Simulation summary

DFT-r2SCAN predicts that the 180° ferroelectric domain wall parallel to (010) in the polar orthorhombic (Pca2_1) phase of HfO2 (with the tetragonal pattern reversed and the polar layers shifted by half a cell, at +2% biaxial strain across the polar axis) (remark: not checked against measurements) has a wall energy of 322.6 mJ/m², a DW motion barrier for a uniform one-step displacement of the whole wall, O confined to its cation tetrahedron of 245.2 mJ/m² and a polarization discontinuity across the wall, O retained in its cation tetrahedron of 87.5 μC/cm². LAK on r2SCAN geometries predicts that an In atom (neighbours O at 2.06, 2.10, 2.16, 2.28 and 2.29 Å; H at 1.95 Å; nearest metal Ga at 2.99 Å; 1.95 Å from the defect) at an O vacancy holding one H (charge +1; as H on metal; the missing O was bonded to 3 In and 1 Zn; nearest metals In at 2.1 Å, In at 2.1 Å, In at 2.5 Å, Zn at 2.7 Å and Ga at 3.1 Å) in InGaZnO4 (amorphous, quench rate = 3 K/ps) (remark: such values missed their lab check, which had only other elements; a learned potential made the glass) has a C_Q(¹¹⁵In) of -166 MHz and a η_Q of 0.72. r2SCAN+rVV10 predicts that SOCl2 on an a-SiO2 surface with an OH density of 4.1 nm⁻² (intact molecule, surface coverage 0.69 nm^-2) (remark: one small patch, and a learned potential made the glass; the surface is metastable, as it has a lower form) has a minimum H-bond length, surface O-H···O (H···acceptor distance) of 1.89 Å, a largest change in S-Cl bond length on adsorption of -0.022 Å and a largest change in S-O bond length on adsorption of 0.014 Å. HSE06-D3//r2SCAN+rVV10 gives adsorbed HCl on a bare β-Si3N4 (0001) surface (coverage 0.67 per nm², reacted: split into Cl (on Si) and H (on N), 1 Cl-H bond opened) (remark: not checked against measurements; the surface is metastable, as it has a lower form; other products may be lower) a reactive chemisorption energy, gas-phase reference (negative = exothermic) of -3.70 eV. r2SCAN+rVV10 gives the etch step (*Si)SiH3 → *SiH + SiH2(g) (SiH2 leaving; once the site has reacted with 2 H2) on Si(100)-(2×1), with one H on each dimer atom (1.18 nm² cell) (remark: the saddle covers only part of the step) a Si-H distance at the transition state (a bond that the reaction forms) of 1.71 Å, a scissile Si–H bond length in the transition structure of 1.68 Å and a TS bond distance of the Si–Si bond cleaved in the reaction of 2.39 Å. BEEF-vdW on rescaled rev-vdW-DF2 geometries predicts that Ti in place of one Si atom 2.5 Å below the Si-terminated tetragonal MoSi2(112) surface (remark: the same calculation in rev-vdW-DF2 missed its lab check on pure metals) has a Ti-for-Si substitution energy vs. solid titanium and silicon of 0.24 eV and a segregation energy relative to the equivalent site 4.4 Å below the surface (negative if this site is favored) of -0.39 eV. HSE06 on r2SCAN geometries gives slip by 1/3[1-100] on the (0001) plane in zinc monoxide (ZnO) (P63mc) (glide set, ε_∥ = −2% (biaxial, in the slip plane, tension positive)) (remark: not checked against measurements) a γ_usf with in-plane atomic positions held fixed and relaxation along the plane normal of 1092 mJ/m² and a generalised stacking fault energy at complete slip, with relaxation restricted to the normal direction of 57.8 mJ/m². ωB97M-V//r2SCAN+rVV10 predicts that AlCl3/GaN(10-10), clean surface (coverage 1.01 per nm², reacted: split into AlCl2 (on Ga and N) and Cl (on Ga), 1 Al-Cl bond opened) (remark: not checked against measurements; counts from the monomer, though the vapour can be largely dimers; other products may be lower) has a reactive chemisorption energy, gas-phase reference (negative = exothermic) of -3.69 eV. DFT (LDA) gives the Ruddlesden-Popper form of Ba2TiO4 ((001) film at +2% biaxial strain, space group Cmcm, the ideal Ruddlesden-Popper cell's axes a ≤ b) (remark: the same calculation in r2SCAN+rVV10 missed its lab check; r2SCAN+rVV10 missed a lab check of how strain shifts anatase's soft mode) a soft phonon frequency for polarization along a of 127 1/cm, a frequency of the soft mode polarized along b of 127 1/cm, a soft-mode frequency along the c axis of 193 1/cm, a soft-mode dielectric strength normalised to the sum over all polar phonons (E ∥ a) of 0.52, a b-axis soft-mode contribution normalized to the b-axis ionic dielectric constant of 0.52 and a soft-mode dielectric strength normalised to the sum over all polar phonons (E ∥ c) of 0.50. transition-state theory on rev-vdW-DF2//r2SCAN+rVV10 gives the reaction MoO2Cl2 → MoOCl2* + O* at a full inhibitor layer of trimethoxy(propyl)silane (bound by Si(nPr)(OMe)3 → SiC6H15O3* + ½ H2; 1.9 per nm²) on clean Ru(0001) (surface cell area 1.57 nm², p = 10 Pa) (remark: not checked against measurements; from a constrained structure, not a true saddle; the adsorbed precursor is ionized, so this holds only at about one per cell; the inhibitors move aside, over an unknown barrier; the top may be a constrained point on the way into the layer; with estimated vibrations) a log10 k_fwd (k_fwd in s⁻¹, adsorbed reactant) at 400 °C of 11.0 and a log10 of the gross forward rate per site in s⁻¹ at 400 °C, not corrected for the reverse reaction of 3.6. transition-state theory on ωB97M-V//PBE0-D3(BJ) with Lindemann falloff predicts that the gas-phase reaction Al(N(CH3)2)2(iPr-amd) → Al(CH3CH(CH2)NC(CH3)NCH(CH3)CH3)(N(CH3)2) + HN(CH3)2 (iPr-amd: N,N'-diisopropylacetamidinate) (remark: this method missed its lab check on main-group rates) has a log10 of the pressure-dependent rate constant in s⁻¹ at 300 °C and 100 Pa of N2 of -7.2. DFT-PBEsol gives a cluster of 4 Al atoms on adsorbate-free Ge(100) in the p(2×2) buckled-dimer reconstruction (lowest-lying isomer found, unreacted with the support) (remark: the same calculation in r2SCAN+rVV10 missed its lab check) an E_b/n relative to isolated adatoms (positive = attractive) of 0.52 eV, an E_form per atom (vs. bulk metal) of 0.29 eV, an energy released per atom on forming the adsorbed cluster from free gas-phase atoms (positive if exothermic) of 3.52 eV and a splitting energy into 2-atom + 2-atom adsorbed clusters of -0.29 eV. r2SCAN+rVV10 predicts that a (001) superlattice of rutile TiO2 and HfO2 (5 and 1 cation planes in turn, stress-free, space group C2/m, the ideal rutile cell's axes a ≤ b) (remark: this method missed its lab check; the rutile cell can't hold a distortion that may lower it; undoped rutile TiO2 comes out much too soft) has a soft phonon frequency for polarization along a of 30 1/cm, a frequency of the soft mode polarized along b of 30 1/cm, a soft-mode frequency along the c axis of 50 1/cm, a soft-mode dielectric strength normalised to the sum over all polar phonons (E ∥ a) of 0.70, a b-axis soft-mode contribution normalized to the b-axis ionic dielectric constant of 0.70 and a soft-mode dielectric strength normalised to the sum over all polar phonons (E ∥ c) of 0.78. DD-RSH-CAM predicts that a vanadium substitutional on Ti in rutile (titanium(IV) oxide) has a d_NN(V–O) at q = -3 of 2.00 Å and an off-center distance of the V dopant, charge state -3 of 0.00 Å. rev-vdW-DF2 gives the reaction MoO((CH3)3CN)* → MoO* + (CH3)3CN* on Mo(321) (remark: this method missed its lab check) an activation barrier relative to the adsorbed reactant of 0.79 eV. r2SCAN+rVV10 gives the reaction Si-O + HCl → Si-Cl + H-O of one molecule with one Si-O bond in organosilica glass (SiCOH) with Si:CH3 = 3:1 (model composition Si30C10O55H30) (at one 1.63 Å bond picked for a low product, with the attacked Si bonded to 3 O and 1 C, and the leaving O to 2 Si at an angle of 151° to the bond, at the transition state) (remark: the glass is a bond-switching model) a distance between the attacked Si and the leaving O of 2.00 Å, a separation between the Si under attack and the incoming molecule's Cl of 2.41 Å, a Cl(molecule)–H(transferred) distance of 1.90 Å and an O···H distance (leaving atom to transferred atom) of 1.01 Å.